DFT results

| Crystal | Symmetry | Functional | Remark | E_f [eV per atom] | experiment |
|---|---|---|---|---|---|
| ZrSe | P63mc, no. 186 | RPA@r²SCAN | doubtful: it includes the strain energy of another functional's geometry | -0.94 | - |
| YScPt4Al2 | P-6m2, no. 187 | HSE06 hybrid DFT | doubtful: it includes the strain energy of another functional's geometry | -1.34 | - |
| Ba2SrAu | Amm2 | r2SCAN meta-GGA | - | -0.38 | - |
| Heusler MnNi2Sb | - | r2SCAN meta-GGA | - | -0.20 | - |
| Y2RhCdAl4 | Amm2 | DFT (PBEsol) | - | -0.58 | - |
| RuSn2 | I4/mcm, no. 140 | SevenNet-l3i5 (machine-learned potential) | - | -0.18 | - |
| FeCN2 | R-3m, no. 166 | r2SCAN meta-GGA | - | 0.02 | - |
| Ba2MgS2I2 | I4/mmm | DFT (PBEsol) | - | -1.93 | - |
| SrZn3Ga | I4mm, no. 107 | MACE-MPA-0 (machine-learned potential) | - | -0.30 | - |
| Cs2NaAlBr3F3 | Fmm2 | MS0 | - | -2.42 | - |
| TiTe2 | Pbcn | r2SCAN meta-GGA | - | -0.73 | TiTe2 (P-3m1): formation enthalpy -50.9 kcal/mol |
| Li2BeS2 | Ibam, no. 72 | optB88-vdW | doubtful: it includes the strain energy of another functional's geometry | -1.37 | - |
| NiGaF6 | R-3, no. 148 | DFT (PBEsol) | doubtful | -2.04 | - |
| YZrAg2 | Amm2 | r2SCAN meta-GGA | - | -0.08 | - |
| W2Co | Fmmm, no. 69 | r2SCAN meta-GGA | - | 0.20 | - |
| AuGaS2 | R-3m, no. 166 | WC | - | -0.39 | - |